[HSE06] self-trapped holes (a peroxide at charge +2) in amorphous InGaZnO4 (cooled at 3 K/ps) (remark: a learned potential made the glass; not checked against measurements, and a related check on crystals missed): inter-site SD of the +2/0 charge transition level (CTL) with respect to E_VBM, for sites at the top of the VB = 0.11 eV